{"compound": "Ga2InBAs4", "space_group": "P-4m2", "method": "MS1", "hole mass (harmonic mean over directions) [m_e]": 0.104}
{"compound": "As4S2TeSeCl4", "space_group": "Cm", "method": "rev-vdW-DF2", "remark": "doubtful: it relaxed to a cell whose proportions differ from the given one's by over 8%", "hole mass (harmonic mean over directions) [m_e]": 1.135}
{"compound": "MgCa4Te5", "space_group": "R-3m", "system": "under an applied pressure of 1.5 GPa", "method": "DFT (PBEsol)", "hole mass (harmonic mean over directions) [m_e]": 0.328}
{"compound": "In2Sc2As3F3", "space_group": "C2", "method": "LAK", "remark": "doubtful", "hole mass (harmonic mean over directions) [m_e]": 1.284}
{"compound": "Si6H14O5", "space_group": "C2", "system": "under an applied pressure of 3 GPa", "method": "r²SCAN+D3(BJ)", "remark": "doubtful", "hole mass (harmonic mean over directions) [m_e]": 1.944}
{"compound": "CS2", "space_group": "P42/mnm", "system": "+2.25% (001) biaxial strain, out-of-plane dimension fixed", "method": "HSE06+D3", "remark": "doubtful", "hole mass (harmonic mean over directions) [m_e]": 1.265}
{"compound": "BiInNa2I6", "space_group": "R3", "system": "+1% (0001) biaxial strain, out-of-plane dimension fixed", "method": "DFT (LDA)", "hole mass (harmonic mean over directions) [m_e]": 0.528}
{"compound": "K2NiF4-type Ca2GeO4", "method": "DFT (PBEsol)", "hole mass (harmonic mean over directions) [m_e]": 1.219, "median energy of the optical transitions [eV]": 8.896}
{"compound": "Ga2CuPS2", "space_group": "I-4m2", "system": "+1.5% [001] uniaxial strain", "method": "revTPSS", "hole mass (harmonic mean over directions) [m_e]": 0.328}
{"compound": "HfBa2GeO6", "space_group": "P4/mmm", "method": "DFT (LDA)", "remark": "doubtful", "hole mass (harmonic mean over directions) [m_e]": 1.093}
{"compound": "C6H7FO3", "space_group": "P1", "system": "under an applied pressure of 1 GPa", "method": "r²SCAN+D3(BJ)", "remark": "doubtful", "hole mass (harmonic mean over directions) [m_e]": 6.213}
{"compound": "HfNa2F6", "space_group": "Immm", "method": "DFT (r2SCAN)", "hole mass (harmonic mean over directions) [m_e]": 3.830, "shear modulus (Hill average) [GPa]": 31.92, "Young's modulus (Hill average) [GPa]": 81.60, "Poisson's ratio (Hill average)": 0.278, "longitudinal speed of sound in a polycrystal [km/s]": 4.525}
{"compound": "SrSbS4", "space_group": "P-1", "system": "(001) in-plane biaxial strain of +1.5%", "method": "DFT (LDA)", "hole mass (harmonic mean over directions) [m_e]": 1.198}
{"compound": "C4H6N2O4", "space_group": "P-1", "system": "under an applied pressure of 1 GPa", "method": "r²SCAN+D3(BJ)", "remark": "doubtful", "hole mass (harmonic mean over directions) [m_e]": 3.195}
{"compound": "CrBaO4", "space_group": "I41/a", "system": "-1% [100] uniaxial strain", "method": "DFT (PBEsol)", "remark": "doubtful", "hole mass (harmonic mean over directions) [m_e]": 2.332}
{"compound": "Ba3ZnS4", "space_group": "R-3c", "method": "SG4", "hole mass (harmonic mean over directions) [m_e]": 0.615}
{"compound": "wolframite-type WMgO4", "space_group": "P2/c", "system": "(001) in-plane biaxial strain of +1%", "method": "r²SCAN+rVV10", "remark": "doubtful", "hole mass (harmonic mean over directions) [m_e]": 2.509}
{"compound": "TiLi4S4", "space_group": "I-42m", "method": "DFT (r2SCAN)", "hole mass (harmonic mean over directions) [m_e]": 1.918, "shear modulus (Hill average) [GPa]": 14.84, "Young's modulus (Hill average) [GPa]": 37.63, "elastic constant C11 [GPa]": 60.09, "elastic constant C12 [GPa]": 13.72}
{"compound": "Ca2SrBaSb2O", "space_group": "I4mm", "method": "DFT (PBEsol)", "hole mass (harmonic mean over directions) [m_e]": 0.185}
{"compound": "ScRb2SbSe4", "space_group": "P2/m", "method": "SCAN", "remark": "doubtful", "hole mass (harmonic mean over directions) [m_e]": 0.554}
{"compound": "ordered Hf0.5Zr0.25Ti0.25O2", "space_group": "C2/m", "system": "(001) in-plane biaxial strain of +1.5%", "method": "GAM", "hole mass (harmonic mean over directions) [m_e]": 2.314}
{"compound": "Zn5SeTe4", "space_group": "I-4", "method": "GLLB-SC", "hole mass (harmonic mean over directions) [m_e]": 0.226}
{"compound": "Rb2PdO2", "space_group": "Immm", "method": "DFT (PBEsol)", "hole mass (harmonic mean over directions) [m_e]": 1.621, "shear modulus (Hill average) [GPa]": 25.66, "Young's modulus (Hill average) [GPa]": 67.24, "Poisson's ratio (Hill average)": 0.310, "longitudinal speed of sound in a polycrystal [km/s]": 3.989}
{"compound": "C13H10N4Se5", "space_group": "C2", "method": "DFT (LDA)", "hole mass (harmonic mean over directions) [m_e]": 1.182}